Calculated properties

- the gas-phase reaction Hf(CH3O)3Cp + SiH3OH → Hf(OSiH3)(CH3O)3 + CpH, second reactant: a molecular model of a lone silanol, in its smallest model; surface modeled: silica: transition-state theory with Eckart tunneling on ωB97M-V//ωB97X-D3(BJ) (remark: not checked against measurements) log10 of the reaction probability per collision (100 °C, high-pressure limit) -12.0, log10 of the reaction probability per collision (200 °C, high-pressure limit) -10.8, log10 of the reaction probability per collision (300 °C, high-pressure limit) -10.0, log10 of the reaction probability per collision (400 °C, high-pressure limit) -9.4
- monoclinic ZrO2(-111), hydroxylated (4.5 bridging OH per nm²), reaction O-H* + MoO2Cl2 → O-MoO2Cl* + HCl at a full inhibitor layer of (dimethylamino)trimethylsilane (bound by SiMe3(NMe2) + H* → SiC3H9* + C2H7N; 3.0 per nm²), less one molecule per cell,, 1.33 nm² cell, gas at 10 Pa: transition-state theory on r2SCAN+rVV10 (remark: not checked against measurements; from a constrained structure, not a true saddle; the products lie above the transition state; with estimated vibrations) log10 of the reaction probability per collision (400 °C) 0.0
- gas-phase insertion MoH2Cp2 + SiF2 → MoH(SiHF2)Cp2: transition-state theory with Eckart tunneling on ωB97M-V//ωB97X-D3(BJ) (remark: this method missed its lab check on rates; part of the path wasn't followed, so the barrier may be higher; may be far slower at low pressure) log10 of the reaction probability per collision (100 °C, high-pressure limit) -9.9, log10 of the reaction probability per collision (200 °C, high-pressure limit) -8.9, log10 of the reaction probability per collision (300 °C, high-pressure limit) -8.2, log10 of the reaction probability per collision (400 °C, high-pressure limit) -7.7
- the gas-phase abstraction MoO2I2 + CH3 → MoO2I + CH3I: transition-state theory with Eckart tunneling on ωB97M-V//ωB97X-D3(BJ) (remark: not checked against measurements; part of the path wasn't followed, so the barrier may be higher) log10 of the reaction probability per collision (100 °C, high-pressure limit) -6.9, log10 of the reaction probability per collision (200 °C, high-pressure limit) -6.2, log10 of the reaction probability per collision (300 °C, high-pressure limit) -5.7, log10 of the reaction probability per collision (400 °C, high-pressure limit) -5.4